DFT results

formula & symmetry & case & functional & remark & work function φ [eV] \\
\hline
tetragonal Co₂CuPt₃ & P4/mmm & (101)-oriented surface, thickness t = 5.2 Å & PBEsol & - & 5.21 \\
tetragonal Co₂SiZn & P4/mmm & (110)-oriented surface, thickness t = 15.2 Å & HSE06 & - & 4.72 \\
tetragonal CeSi₂ & I4₁/amd & (110)-oriented surface, thickness t = 8.6 Å & HSE06 & - & 3.63 \\
CoPt & - & (001) film, about 7 Å thick, with Ni for the outermost Pt & r2SCAN+SOC & - & 4.78 \\
tetragonal NiPd₂ & I4/mmm & (001)-oriented surface, thickness t = 16.3 Å & PBEsol & - & 5.14 \\
YRh2B2C & I4/mmm & (100) surface, 5.6 Å film & HSE06 & doubtful & 4.24 \\
tetragonal BaCa₄Sr₈ & I4/m & (100)-oriented surface, thickness t = 22.1 Å & r²SCAN & - & 2.58 \\
tetragonal In₂LaPdRh & P4/nmm & (100)-oriented surface, thickness t = 4.5 Å & HSE06 & - & 3.48 \\